Computed values

| Crystal | Symmetry | System | Functional | Remark | Energy of substitution [eV] |
|---|---|---|---|---|---|
| Ga6AsSb5 | C2 | Zn_Ga (next to 4 Sb), 1 in 24 | HSE06 hybrid DFT | doubtful | 0.49 |
| Cu2ZnSnSe4 | I-42m | O_Se, 1 in 16 | HSE06 hybrid DFT | doubtful: it includes the strain energy of another functional's geometry | -0.07 |
| Ba3SrNb2O9 | P-3m1 | Sc_Nb, 1 in 4 | r2SCAN meta-GGA | - | 3.65 |
| Y4SnPTe2 | P2/m | Se substituting for Te (site 1 of 2), 1 in 8 | GGA-PBEsol | - | -0.49 |
| KZn2BO3Br2 | R32 | Cd_Zn, 1 in 14 | r2SCAN meta-GGA | - | 0.79 |
| Y4RuIr | C2/c | Pd_Ir, 1 in 4 | r²SCAN+SOC | - | 0.36 |
| Zr2Cr3Si | P63/mmc | Ti_Cr, 1 in 18 | GGA-PBEsol | - | 0.37 |
| Sn3Ge3Se4Te2 | Cm | As_Te (next to 4 Ge and 2 Sn), 1 in 6 | r²SCAN-L | doubtful: it includes the strain energy of another functional's geometry | 0.58 |
| ZnGePAs | I212121 | Sn_Ge, 1 in 8 | PET-OMat-S (machine-learned potential) | - | 0.07 |
| Co2Zr3Si4 | C2/m | Hf_Zr (13-fold site), 1 in 9 | r2SCAN meta-GGA | - | 0.12 |
| L12 Ni3Fe | Pm-3m | Zn_Fe, 1 in 8 | GGA-PBEsol | - | -0.40 |
| Ag2GeSTe2 | Cm | Hg_Ag, 1 in 12 | GGA-PBEsol | - | 0.01 |
| SrPdBi2O6 | R3 | Sb_Bi (site 2 of 2), 1 in 8 | DFT-LDA | doubtful: it includes the strain energy of another functional's geometry | 0.86 |
| ordered In0.2Al0.8P0.4As0.6 | Imm2 | Cd_Al (site 1 of 4), 1 in 12 | MACE-MPA-0 (machine-learned potential) | - | 1.06 |
| β-BeH2O2 | - | Se_O (site 2 of 2), 1 in 16 | r²SCAN+D3(BJ)-ATM | - | 4.82 |
| YAu3 | Pmmn | Ga_Au (site 1 of 2), 1 in 24 | GGA-PBEsol | - | 0.16 |
| Y4InS2 | P21/m | Sn substituting for In, 1 in 4 | r²SCAN-L | doubtful: it includes the strain energy of another functional's geometry | -0.50 |
| SrMgPdSi2 | I-4m2 | Co_Pd, 1 in 5 | MACE-MPA-0 (machine-learned potential) | - | 1.38 |
| Pd4CuIn3 | P4/mmm | Pt_Pd (8-fold site), 1 in 16 | TM | doubtful: it includes the strain energy of another functional's geometry | 0.21 |
| FeCo2PtNi4 | Pmmm | Zn_Fe, 1 in 4 | GGA-PBEsol | - | -0.08 |
| Cd7S6Se | R3m | As_S (site 2 of 6), 1 in 18 | AM05 | doubtful: it includes the strain energy of another functional's geometry | 2.39 |
| Ge3N4 | I41/amd | Mo substituting for Ge (6-fold site), 1 in 12 | r²SCAN-L | doubtful: it includes the strain energy of another functional's geometry | 0.59 |
| Al6As5Sb | P-4m2 | Te_As (site 3 of 3), 1 in 20 | r2SCAN meta-GGA | - | 1.42 |
| Hf2TiSiC4 | P3m1 | Ta_Ti, 1 in 4 | BLYP | doubtful: it includes the strain energy of another functional's geometry | 0.35 |
| ferroelectric LiNbO3 | R3c | Ge_Nb, 1 in 8 | SOGGA | doubtful: it includes the strain energy of another functional's geometry | 6.05 |
| In7As5Sb2 | C2/m | Se_Sb, 1 in 4 | GGA-PBEsol | - | -1.23 |
| CoSn2 | I4/mcm | Fe_Co, 1 in 8 | r2SCAN meta-GGA | - | 0.69 |
| TaV2W3 | P4/mmm | Mo_W (next to 8 V and 6 W), 1 in 12 | r2SCAN meta-GGA | - | -0.07 |
| Ir7Rh | Fm-3m | Pt_Ir (next to 10 Ir and 2 Rh), 1 in 28 | GGA-PBEsol | - | 0.10 |
| InBiO4 | Cmmm | Cl substituting for O (next to 2 Bi and 1 In), 1 in 16 | optB86b-vdW | doubtful: it includes the strain energy of another functional's geometry | 0.83 |
| zinc-blende CdTe | F-43m | Ni substituting for Cd, 1 in 16 | GGA-PBEsol | doubtful: the cell isn't fully relaxed | 1.54 |
| MoP | P3m1 | Y substituting for Mo, 1 in 18 | HSE06 hybrid DFT | doubtful: it includes the strain energy of another functional's geometry | 0.64 |